DFT results

r²SCAN gives Bi₂S₃ in R3̄c ([0001] axis strained uniaxially by +0.8%) (remark: without LO-TO splitting) a highest-frequency Γ mode without LO–TO splitting of 288 1/cm.

PET-OMAD-S (machine-learned potential) gives BaPtCu4 in P-6m2 (remark: without LO-TO splitting) a highest-frequency Γ mode without LO–TO splitting of 224 1/cm.

r2SCAN+D3(BJ) predicts that CaTiF6 in Fm-3m (remark: without LO-TO splitting) has a highest-frequency Γ mode without LO–TO splitting of 659 1/cm.

GGA-PBEsol gives Sr₂PdCuAs₂ in P6̄m2 (remark: without LO-TO splitting) a highest-frequency Γ mode without LO–TO splitting of 241 1/cm.

r²SCAN predicts that BaSrAl4S4Se4 in C222 (at 2 GPa) (remark: without LO-TO splitting) has a highest-frequency Γ mode without LO–TO splitting of 496 1/cm.

PET-MAD-S 1.6 (machine-learned potential) gives HfTiN in P4/nmm (remark: without LO-TO splitting) a highest-frequency Γ mode without LO–TO splitting of 532 1/cm.

SevenNet-l3i5 (machine-learned potential) gives Li5AlO4 in P2/m (remark: without LO-TO splitting) a highest-frequency Γ mode without LO–TO splitting of 685 1/cm.

HSE gives Ag₃Cu in I4/mmm (remark: without LO-TO splitting) a highest-frequency Γ mode without LO–TO splitting of 170 1/cm.

GGA-PBEsol gives In₅PN₂Sb₂ in C2/m (remark: without LO-TO splitting) a highest-frequency Γ mode without LO–TO splitting of 398 1/cm.

r²SCAN predicts that MgYScPt₂ in I4̄m2 ((001) plane strained biaxially by +0.5%) (remark: without LO-TO splitting) has a highest-frequency Γ mode without LO–TO splitting of 341 1/cm.

r²SCAN predicts that pyrochlore Lu₂Ti₂O₇ (remark: without LO-TO splitting) has a highest-frequency Γ mode without LO–TO splitting of 802 1/cm.

GGA-PBEsol predicts that normal spinel CuGa₂O₄ (remark: without LO-TO splitting) has a highest-frequency Γ mode without LO–TO splitting of 651 1/cm.

GGA-PBEsol predicts that HgZn4Te5 in I-4m2 (at 6 GPa) (remark: without LO-TO splitting) has a highest-frequency Γ mode without LO–TO splitting of 219 1/cm.

r²SCAN gives Sc₂CuAl in P4/mmm (remark: without LO-TO splitting) a highest-frequency Γ mode without LO–TO splitting of 287 1/cm.

GGA-PBEsol gives Na₂AgAsTe₄ in I4̄ (remark: without LO-TO splitting) a highest-frequency Γ mode without LO–TO splitting of 214 1/cm.

PET-OMAD-S+D3(BJ) (machine-learned potential) gives InGa₇Se₆S₂ in P3m1 (at 1.5 GPa) (remark: without LO-TO splitting) a highest-frequency Γ mode without LO–TO splitting of 334 1/cm.